Calculated properties

When an O atom (bonded to 1 In, 1 Ga and 1 Zn at 1.91 to 2.01 Å) in amorphous InGaZnO$_4$ (sample 2, generated by quenching, no defect introduced) is calculated with HSE06 on r2SCAN geometries (remark: such values missed their lab check; a learned potential made the glass), the ¹⁷O quadrupole coupling C_Q (eQV_zz/h) is 4.82 MHz.